DFT results

At the GGA-PBE level, ordered Cd₀.₅Zn₀.₅Se (P3m1, No. 156) shows an average volume per atom of 26.7 Å3/atom.

At the GGA-PBEsol level, Ga4Al2P3Sb3 (Pm) shows a formation enthalpy of -0.21 eV/atom.

According to GGA-PBEsol, Fe₆SnPb₂Si₃ (P3m1, No. 156) has an average volume per atom of 15.1 Å3/atom.

At the GGA-PBEsol level, lithium niobate (C2/m, No. 12) (remark: doubtful: it includes the strain energy of another functional's geometry) shows an energy per atom referenced to the R3̄c structure of 21.38 meV atom⁻¹.